Computed values

Calculations on monoclinic Nb$_3$WS$_4$Se$_4$ (space group Cm, #8) with GFN1-xTB (tight binding) yield a mean density of states in a window of roughly ±0.4 eV centred on E$_F$ of 0.649 states/eV per atom.